Simulation summary

compound	system	functional	remark	per-cell infrared absorption intensity summed over x and y in the surface plane [km/mol]
SiO₂(101) (α-cristobalite, 4.9 single silanols/nm²)	band of the antisymmetric deformation of CH3 bonded to C (2 modes per cell) at the reacting site before the step O-Ru(EtCp)* + N2H4 → O-Ru(NHNH2)* + EtCpH (earlier: Ru(EtCp)(dmpd) binds at O-H and loses dmpd as Hdmpd; dmpd = 2,4-dimethylpentadienyl), computational cell 1.6 nm² in area	DFT-PBEsol	not checked against measurements; another conformer than in r2SCAN+rVV10; rough, from few k-points	3.0